Computed values

rock-salt cesium chloride (Fm3̄m, cubic), (110) slab, 9.7 Å slab / PBEsol / surface formation energy 0.2 J m⁻²